* tetragonal CoPdSi$_2$ in P4mm, tetragonal: MACE-MPA-0 (machine-learned potential) lowest zone-center optical phonon frequency (negative if imaginary) 125.6 1/cm